Computed values

aqueous conversion of [Ni(OH)(H2O)5]⁺ (octahedral, triplet) to [Ni(OH)(H2O)4]⁺ (square pyramidal, triplet), any H2O consumed or released counted as liquid water / PBE0-D3(BJ)/SMD//B3LYP-D4 with no outer waters (remark: not checked against measurements) / standard Gibbs energy change at 25 °C: 16.4 kJ/mol
the aqueous conversion of [Hg(NH3)(OH)(H2O)2]⁺ (distorted seesaw, singlet) to [Hg(NH3)(OH)(H2O)]⁺ (T-shaped, singlet), balanced by liquid water / ωB97M-V/SMD//B3LYP-D4 with no outer waters (remark: not checked against measurements) / standard Gibbs energy change at 25 °C: -4.1 kJ/mol
aqueous conversion of [Ni(NH2OH)(H2O)5]²⁺ (octahedral, triplet, ligand bound by 1 amine N, protonated at O on N) to [Ni(NH2OH)(H2O)5]²⁺ (octahedral, triplet, ligand bound by 1 O on N, protonated at amine N), ligand, in any protonation state: hydroxylamine / PBE0-D3(BJ)/SMD//B3LYP-D4 with no outer waters (remark: not checked against measurements) / standard Gibbs energy change at 25 °C: 7.0 kJ/mol
aqueous conversion of [Co(C2O4)(OH)(H2O)3]⁻ (octahedral, quartet, ligand bound by 2 carboxyl O) to [Co(C2O4)(OH)(H2O)2]⁻ (trigonal bipyramidal, quartet, ligand bound by 2 carboxyl O), balanced by liquid water; ligand, in any protonation state: oxalate / LC-ωPBE-D3(BJ)/SMD//B3LYP-D4 with no outer waters (remark: not checked against measurements) / standard Gibbs energy change at 25 °C: 0.5 kJ/mol
aqueous conversion of [MoOF5]⁻ (octahedral, singlet) to [MoOF5(H2O)]⁻ (pentagonal bipyramidal, singlet), any H2O consumed or released counted as liquid water / ωB97M-V/SMD//B3LYP-D4 with 12 explicit outer waters and a learned potential's vibrations (remark: not checked against measurements; unsure by about 10 kJ/mol) / standard Gibbs energy change at 25 °C: 25.0 kJ/mol
aqueous conversion of [B(H2PO4)(OH)2] (trigonal planar, singlet, ligand bound by 1 phosphoryl O, protonated at phosphoryl O ×2) to [B(H2PO4)(OH)2(H2O)] (tetrahedral, singlet, ligand bound by 1 phosphoryl O, protonated at phosphoryl O ×2), balanced by liquid water; ligand, in any protonation state: phosphate / PBE0-D3(BJ)/SMD//B3LYP-D4 with no outer waters (remark: not checked against measurements) / standard Gibbs energy change at 25 °C: 25.9 kJ/mol
aqueous conversion of [TiF2(H2O)4]²⁺ (octahedral, singlet) to [TiF2(H2O)5]²⁺ (pentagonal bipyramidal, singlet), any H2O consumed or released counted as liquid water / LC-ωPBE-D3(BJ)/SMD//B3LYP-D4 with no outer waters (remark: not checked against measurements) / standard Gibbs energy change at 25 °C: 32.6 kJ/mol
the aqueous conversion of [Zn(NO2)(H2O)4]⁺ (distorted octahedral, singlet, ligand bound by 2 O) to [Zn(NO2)(H2O)3]⁺ (trigonal bipyramidal, singlet, ligand bound by 2 O), balanced by liquid water; ligand, in any protonation state: nitrite / r²SCAN-D4/SMD//B3LYP-D4 with no outer waters (remark: not checked against measurements) / standard Gibbs energy change at 25 °C: 14.1 kJ/mol
the aqueous conversion of [WO2(C6H4NO2)(OH)(H2O)] (distorted octahedral, singlet, ligand bound by 1 carboxyl O and 1 ring N) to [WO2(C6H4NO2)(OH)] (trigonal bipyramidal, singlet, ligand bound by 1 carboxyl O and 1 ring N), balanced by liquid water; ligand, in any protonation state: picolinate / LC-ωPBE-D3(BJ)/SMD//B3LYP-D4 with no outer waters (remark: not checked against measurements) / standard Gibbs energy change at 25 °C: 18.3 kJ/mol
aqueous conversion of [YF(OH)(H2O)6]⁺ (dodecahedral, singlet) to [YF(OH)(H2O)5]⁺ (capped octahedral, singlet), any H2O consumed or released counted as liquid water / r²SCAN-D4/SMD//B3LYP-D4 with no outer waters (remark: not checked against measurements) / standard Gibbs energy change at 25 °C: 1.8 kJ/mol
aqueous conversion of [Sn(C2H4NO2)(H2O)2]⁺ (distorted seesaw, singlet, ligand bound by 1 amine N and 1 carboxyl O) to [Sn(C2H5NO2)(OH)(H2O)]⁺ (trigonal pyramidal, singlet, ligand bound by 1 carboxyl O, protonated at amine N), balanced by liquid water; ligand, in any protonation state: glycinate / r²SCAN-D4/SMD//B3LYP-D4 with no outer waters (remark: not checked against measurements) / standard Gibbs energy change at 25 °C: -6.0 kJ/mol
aqueous conversion of [Hg(C5H7O2)(H2O)2]⁺ (T-shaped, singlet, ligand bound by 1 C) to [Hg(C5H7O2)(H2O)3]⁺ (seesaw, singlet, ligand bound by 1 C), balanced by liquid water; ligand, in any protonation state: acetylacetonate / ωB97M-V/SMD//B3LYP-D4 with 12 explicit outer waters and a learned potential's vibrations (remark: not checked against measurements; unsure by about 10 kJ/mol) / standard Gibbs energy change at 25 °C: 4.0 kJ/mol